First-principles data

| compound | case | theory | remark | result |
|---|---|---|---|---|
| a-GaZnO (Ga:Zn = 5:1) | O atom (bonded to 3 Ga; 2.13 Å from the defect) at an O vacancy (charge +2; the missing O was bonded to 4 Ga; nearest metals Ga at 1.9 Å, Ga at 2.1 Å, Ga at 2.2 Å, Ga at 2.4 Å and Ga at 3.6 Å) | DFT-r2SCAN | such values missed their lab check; a learned potential made the glass | nuclear quadrupole coupling constant C_Q of ¹⁷O 7.42 MHz; η_Q 0.20 |
| amorphous indium gallium zinc oxide with an atomic ratio of In:Ga:Zn = 4:2:3 | O atom (bonded to 1 Ga and 3 Zn; 3.21 Å from the defect) at interstitial H (charge -1; as H on metal; nearest metals In at 1.9 Å, Ga at 2.0 Å, Ga at 2.1 Å, Ga at 2.8 Å and Zn at 3.4 Å) | LAK on r2SCAN geometries | such values missed their lab check; a learned potential made the glass; usually not the lowest form at this charge | nuclear quadrupole coupling constant C_Q of ¹⁷O 2.21 MHz |
| amorphous indium gallium zinc oxide with an atomic ratio of In:Ga:Zn = 1:1:4 | O atom (bonded to 1 Ga and 3 Zn; 2.70 Å from the defect) at an O vacancy (charge 0; the missing O was bonded to 1 In, 1 Ga and 2 Zn; nearest metals Ga at 1.6 Å, Zn at 1.7 Å, In at 2.4 Å, Zn at 2.6 Å and Zn at 3.3 Å) | HSE06 on r2SCAN geometries | such values missed their lab check; a learned potential made the glass | nuclear quadrupole coupling constant C_Q of ¹⁷O -1.84 MHz |
| amorphous indium gallium zinc oxide with an atomic ratio of In:Ga:Zn = 2:1:1 | O atom (bonded to 2 In, 1 Ga and 1 Zn; 2.71 Å from the defect) at an O vacancy holding one H (charge +1; as H on metal; the missing O was bonded to 1 In and 2 Ga; nearest metals Ga at 1.8 Å, In at 2.0 Å, Ga at 2.7 Å, Zn at 3.2 Å and In at 3.3 Å) | DFT-r2SCAN | such values missed their lab check; a learned potential made the glass | nuclear quadrupole coupling constant C_Q of ¹⁷O -1.91 MHz; η_Q 0.63 |